Simulation summary

R3m InGaZnO<sub>4</sub> with 11.1% of the Zn atoms replaced by Lu (1.4×10²¹ cm⁻³), host crystal with unmixed Ga and Zn layers at its undoped r2SCAN lattice constants, regularly spaced neutral dopants, without spin-orbit effects | HSE06 on r2SCAN geometries (remark: this method missed its lab check) | calculated change in the band gap (undoped host with as many electrons in jellium) -0.130 eV | rise of the absorption edge (undoped host with as many electrons in jellium) 1.257 eV | optical effective mass (undoped host with as many electrons in jellium) 0.443 m_e | unscreened plasma energy (undoped host with as many electrons in jellium) 2.06 eV
Al(CH<sub>3</sub>)<sub>2</sub> on Al/Cu-terminated η2-CuAl(001) (axis setting b < c < a) | rev-vdW-DF2 (remark: this method missed its lab check) | formation energy (against Al(s), CH4(g) and H2(g)) 0.48 eV
dissociation step *Hf(NH<sub>2</sub>)Br<sub>4</sub> → *HfBr<sub>4</sub> + *NH<sub>2</sub> on the (100) facet of HfN terminated by both Hf and N | rev-vdW-DF2 (remark: this method puts whole depositions too far uphill) | reaction energy (each species adsorbed separately) 0.09 eV
substitutional Ti_Zr defect in an o-Hf<sub>0.5</sub>Zr<sub>0.5</sub>O<sub>2</sub> stack with TiN(111) contacts on both sides and 5.6×10¹⁴ cm⁻² of additional O, site 3.0 Å from the electrode's outer plane (interface 2), 6 O neighbours, 6.3×10¹³ /cm² | LAK (remark: one site in one model; not checked against measurements) | formation energy at the electrode's Fermi level (against hcp Ti and hcp Zr) 0.65 eV
the aqueous cleavage of the Si-N bond of Si(NH2)3-NH2 (a cluster model of silicon nitride) by water (helped by H3PO4), 3 further explicit waters, etchant at 1 mol/L, an alternative to the lowest path found, associative path | DLPNO-CCSD(T)/CBS//B3LYP-D4 plus ωB97M-V/SMD solvation (remark: this method missed its lab check; ωB97M-V's Si-N barriers are far below those from measured etch rates) | Gibbs energy barrier at 25 °C (largest rise from the reactants or any minimum reached first) 45.2 kJ/mol
bare Pt(111), C atom (in CH3; bonded to 3 H, and to Pt of the surface) of the adsorbed product of the step GaMe3 → GaMe2* + Me*, coverage 0.94 per nm² | RPBE ΔSCF on r2SCAN+rVV10 geometries (remark: its lab check passed, but had no case like this; the program warned about the relaxation's electronic state; the product may have lower forms) | core-level C 1s binding energy (from the Fermi level, calibrated to one measured line) 283.01 eV
Zr adatom on Rh(111) | transition-state theory on r2SCAN+rVV10 with PBEsol's prefactor (remark: this method missed its lab check on barriers; the slab's magnetism may be an artefact) | rate per path of hopping in the easiest direction (25 °C) 2e+07 s⁻¹ | rate per path of hopping in the easiest direction (100 °C) 2.1e+08 s⁻¹ | rate per path of hopping in the easiest direction (250 °C) 3e+09 s⁻¹ | rate per path of hopping in the easiest direction (400 °C) 1.3e+10 s⁻¹
A-lanthanum oxide, hydrogen interstitial neighboring a zirconium atom occupying a lanthanum lattice site, charge -2, atom: O with 5 La at 2.47 to 2.80 Å, 3.4 Å from the defect | HSE06 ΔSCF on r2SCAN geometries (remark: such values missed their lab check) | core-level O 1s binding-energy shift (relative to the same site in the perfect crystal) -0.43 eV | core-level O 1s binding-energy shift (relative to the mean over O's sites in the perfect crystal) -0.69 eV
rutile SnO2 (P42/mnm), S on O's site, net spin 0 μB at charge +6 and 1 μB at charge +5, in a metastable form at charge +5 | r2SCAN meta-GGA (remark: it has rearranged away from the named sites; one charge is never the lowest (negative U); the same atoms are lower as another defect; an unsure charge correction; the carrier changes its orbital on the way; from an extrapolated curve; such barriers missed their lab check, and real ones can be far lower) | classical capture barrier from the configuration-coordinate curves (electron capture at charge +6) 0.12 eV | Marcus capture barrier (electron capture at charge +6) 0.10 eV | Marcus capture barrier (hole capture at charge +5) 0.22 eV
trigonal lithium niobate, iron interstitial | r2SCAN meta-GGA (remark: a lower state may be missing) | unpaired electrons (charge +6) 2 | unpaired electrons (charge -2) 4 | local moment on the Fe atom (charge +6, in its PAW sphere) 2.54 μB | local moment on the Fe atom (charge -2, in its PAW sphere) 3.04 μB
HZO (Pc), scandium atom occupying a hafnium lattice site neighboring an aluminum atom occupying a hafnium lattice site, polar orthorhombic phase, Hf and Zr in alternate (001) planes, charge -1, spin 1/2, about C1 symmetry, nucleus: Zr with 7 O at 2.02 to 2.33 Å, 2.33 Å from the atom with the most spin | r2SCAN on HSE06 geometries (remark: this charge is never the stable one; the isotropic part is numerically unsure by about 3 MHz; the isotropic part lacks core polarization; in a test radical the isotropic part was over 25% off the all-electron value) | isotropic ⁹¹Zr hyperfine coupling a 3.95 MHz
β-Si3N4 (P63/m), Mg on Si's site next to Ti on Si's site, charge -1, C1 symmetry, local vibrational mode: the highest of 4, mostly of atoms other than the defect's Mg | r2SCAN meta-GGA | isotope shift of the harmonic wavenumber (¹⁵N in place of ¹⁴N at an N 1.93 Å from the defect's Mg) -29.0 cm-1